{"formula": "InCd2CuSe4", "sg": "No. 8", "xc": "r²SCAN", "enthalpy of formation [eV atom⁻¹]": -0.63}